Simulation summary

r2SCAN run on FePt8 (I4/mmm, #139), (100)-oriented surface, slab thickness = 8.3 Å finished: work function Φ = 5.1 eV
LDA run on CdHg4S2Se3 (I-4m2, #119) (remark: doubtful: it includes the strain energy of another functional's geometry) finished: ΔH_f = -0.3 eV atom⁻¹
HISS+SOC run on BaAuSbSe3 (P2_1/m, #11), (010)-oriented surface, slab thickness = 8.1 Å (remark: doubtful: this k-mesh is coarse for a metal) finished: ionization potential = 5.5 eV
r2SCAN run on Pt, slab cut parallel to the (10-10) plane, ~10 Å thick finished: calculated band gap = 0.0 eV
PBEsol run on LuPb2 (I4/mmm, #139), (101)-oriented surface, slab thickness = 7.3 Å finished: electronic density of states near the Fermi level (within about 0.2 eV) = 0.837 states/eV per atom
LDA run on In2Ga5P3Sb4 (P1, #1), Zn replacing Ga (Zn(Ga)) (site 3 of 5), site fraction 1/15 (remark: doubtful: it includes the strain energy of another functional's geometry) finished: energy of substitution = 0.4 eV
r2SCAN run on In3Al5N6P2 (P3m1), Mg substituting for Al (site 2 of 5), 1 in 15 finished: lattice constant a = 3.423 angstrom, c = 23.04 angstrom, average distance from the dopant atom to the nearest neighboring atom = 1.988 angstrom, relative change in volume per atom = -0.030 %
HSE06 run on VSnO2 (R-3m, #166) finished: electronic density of states near the Fermi level (within about 0.2 eV) = 0.095 states/eV per atom, spin polarization near E_F = 9.03 %, maximum atom-resolved spin moment = 1.690 μ_B